Calculated properties

crystal & symmetry & case & theory & remark & result & expt. \\
\hline
beta-Si3N4 & P63/m & C substituting for N (site 1 of 2), 3.12% C & PBE0@PBE & doubtful & calculated max. energy gap near E_F 3.103 eV & undoped Si3N4 (amorphous): band gap 5.0 eV (approximate value) \\
ordered W0.5Mo0.5O3 & P4mm, no. 99 & substitutional vanadium impurity at the W site, sublattice concentration 1/4 & PBE+U & doubtful & M_tot per cell 0.043 μ_B; largest atomic spin magnetic moment 0.004 μ_B & - \\
ZnGeN2 & R3m, no. 160 & substitutional C impurity at the N site (next to 3 Ge and 1 Zn), sublattice concentration 1/14 & DFT (LDA) & - & lattice constant a 3.147 Å; lattice parameter c 15.68 Å; avg. dopant–NN distance (4 neighbors) 1.947 Å; relative change in volume per atom -0.175 % & - \\
ordered LuTa0.5Nb0.5O4 & P2, no. 3 & - & DFT-PBEsol & - & volume per atom 11.7 Å³ per atom & - \\